According to r²SCAN, harmonic, SrTa$_{2}$H$_{7}$ in I4$_{1}$md has a r2SCAN frequency of the lowest optical mode at Γ (negative values denote imaginary frequencies) of 73 1/cm, a r2SCAN frequency of the highest-lying Γ phonon before the LO-TO correction of 1726 1/cm, a lowest cell-doubling phonon frequency (r2SCAN, negative if imaginary) of -85 1/cm and an ω$_{max}$ (r2SCAN) of 1727 1/cm.

According to r²SCAN, harmonic, osbornite (TiN) has a r2SCAN frequency of the lowest optical mode at Γ (negative values denote imaginary frequencies) of 522 1/cm, a r2SCAN frequency of the highest-lying Γ phonon before the LO-TO correction of 522 1/cm, a lowest cell-doubling phonon frequency (r2SCAN, negative if imaginary) of 187 1/cm, a r²SCAN minimum phonon frequency (negative if imaginary, otherwise set to 0) of 0 1/cm, an ω$_{max}$ (r2SCAN) of 601 1/cm and an average phonon frequency ⟨ω⟩ calculated with r2SCAN of 393 1/cm.

At the r²SCAN, harmonic level, B2S3 in P1 shows a r2SCAN frequency of the lowest optical mode at Γ (negative values denote imaginary frequencies) of 18 1/cm, a r2SCAN frequency of the highest-lying Γ phonon before the LO-TO correction of 1026 1/cm, a lowest cell-doubling phonon frequency (r2SCAN, negative if imaginary) of 3 1/cm, a r²SCAN minimum phonon frequency (negative if imaginary, otherwise set to 0) of 0 1/cm, an ω$_{max}$ (r2SCAN) of 1032 1/cm and an average phonon frequency ⟨ω⟩ calculated with r2SCAN of 426 1/cm.

According to r²SCAN, harmonic, La3Sn in Pm-3m has a r2SCAN frequency of the lowest optical mode at Γ (negative values denote imaginary frequencies) of 73 1/cm, a r2SCAN frequency of the highest-lying Γ phonon before the LO-TO correction of 100 1/cm, a lowest cell-doubling phonon frequency (r2SCAN, negative if imaginary) of 23 1/cm, a r²SCAN minimum phonon frequency (negative if imaginary, otherwise set to 0) of 0 1/cm, an ω$_{max}$ (r2SCAN) of 117 1/cm and an average phonon frequency ⟨ω⟩ calculated with r2SCAN of 72 1/cm.

According to r²SCAN, harmonic, AlPO4 in Pnma has a r2SCAN frequency of the lowest optical mode at Γ (negative values denote imaginary frequencies) of 99 1/cm, a r2SCAN frequency of the highest-lying Γ phonon before the LO-TO correction of 1275 1/cm, a lowest cell-doubling phonon frequency (r2SCAN, negative if imaginary) of 74 1/cm, a r²SCAN minimum phonon frequency (negative if imaginary, otherwise set to 0) of 0 1/cm, an ω$_{max}$ (r2SCAN) of 1284 1/cm and an average phonon frequency ⟨ω⟩ calculated with r2SCAN of 552 1/cm.

According to r²SCAN, harmonic, the molybdenum technetium boride Mo2TcB2 in P4/mbm has a r2SCAN frequency of the lowest optical mode at Γ (negative values denote imaginary frequencies) of 150 1/cm, a r2SCAN frequency of the highest-lying Γ phonon before the LO-TO correction of 607 1/cm, a lowest cell-doubling phonon frequency (r2SCAN, negative if imaginary) of 79 1/cm, a r²SCAN minimum phonon frequency (negative if imaginary, otherwise set to 0) of 0 1/cm, an ω$_{max}$ (r2SCAN) of 621 1/cm and an average phonon frequency ⟨ω⟩ calculated with r2SCAN of 322 1/cm.

According to r²SCAN, harmonic, Nb3In in Pm-3n has a r2SCAN frequency of the lowest optical mode at Γ (negative values denote imaginary frequencies) of 71 1/cm, a r2SCAN frequency of the highest-lying Γ phonon before the LO-TO correction of 198 1/cm, a lowest cell-doubling phonon frequency (r2SCAN, negative if imaginary) of -57 1/cm, a r²SCAN minimum phonon frequency (negative if imaginary, otherwise set to 0) of -57 1/cm and an ω$_{max}$ (r2SCAN) of 200 1/cm.

At the r²SCAN, harmonic level, PbBr$_{2}$ in Fm$\bar{3}$m shows a r2SCAN frequency of the lowest optical mode at Γ (negative values denote imaginary frequencies) of 45 1/cm, a r2SCAN frequency of the highest-lying Γ phonon before the LO-TO correction of 115 1/cm, a lowest cell-doubling phonon frequency (r2SCAN, negative if imaginary) of -11 1/cm, a r²SCAN minimum phonon frequency (negative if imaginary, otherwise set to 0) of -11 1/cm and an ω$_{max}$ (r2SCAN) of 133 1/cm.